With SevenNet-0+D3(BJ) (machine-learned potential), we obtain for Na₃AlSiSe in #46 a ΔH_f of -0.43 eV per atom.